First-principles data

Within rev-vdW-DF2//r2SCAN+rVV10, the reaction O-H* + SiHCl3 → O-SiHCl2* + HCl (first ligand exchange) on amorphous SiO2 with a surface OH concentration of 4.1 per nm² (in-plane supercell area 1.45 nm²) (remark: r2SCAN+rVV10 missed its lab check on barriers; one patch of a glass that a learned potential made) is found to have an E_a from the adsorbed state of 0.97 eV, an energy of the transition state above the separated reactants of 0.39 eV, an activation energy of the reverse reaction starting from the adsorbed products of 0.94 eV and an effective energy barrier including the desorption step (largest climb from any state to any later state) of 0.97 eV.
Within HSE06-D3(BJ)//r2SCAN+rVV10 with a CCSD(T) cluster correction, the etch step (*Si)(*SiF)SiF2 + HF(g) → (*Si)SiF3 + *SiHF (HF breaking the Si-Si chain bond; once the site has reacted with 1 F2) on Si(110):F (1 F per top Si) (A_cell = 1.25 nm²) (remark: r2SCAN+rVV10 missed its lab check on barriers) is found to have an E_a (from the adsorbed state) of 1.86 eV, a ΔE_TS vs. isolated reactants of 1.64 eV, a reverse barrier of 2.76 eV and an overall E_a (max. rise from any state to a later state) of 1.86 eV.